First-principles data

formula, space group, method, main component Vzz of the EFG tensor at Cs [×10²¹ V/m²], asymmetry parameter of the electric field gradient at Cs, Cs NQCC (absolute value) [MHz], maximum cesium nuclear quadrupole resonance (NQR) frequency [MHz]
monoclinic Br5CsHg2, "P2_1/m, monoclinic", r²SCAN+rVV10, 1.69, 0.24, 0.140, 0.030